Calculated properties

The recoil ejection of HfF3 from the surface of a-HfO₂, initially bare, after adding HF at 15.1 nm⁻² (kick along the outward normal to the group HfF3 as a whole, which has 3 Hf-F bonds to the surface and whose Hf lies 1.54 Å below the highest atom, 1.19 nm² cell at 0 K) was studied in r2SCAN molecular dynamics (remark: not checked against measurements; a learned potential made the glass), where its kinetic energy left in the outward centre-of-mass motion of HfF₅ once free of the surface, estimated for a recoil of 15.7 eV equals 1.25 eV.